Calculated properties

[r²SCAN+D3(BJ)] monoclinic Bi₂In₂Te₃S₃ (#6): volume = 28.9 Å³ per atom
[DFT (PBEsol)] trigonal Rb₂KNb₃O₉ (#156): volume = 13.2 Å³ per atom
[DFT (r2SCAN)] orthorhombic Mn₂SiGe₃ (#38) (remark: not the ground state; doubtful: the cell isn't fully relaxed): volume = 13.1 Å³ per atom
[DFT (r2SCAN)] BaMnP2Se8 (P-3): volume = 25.3 Å³ per atom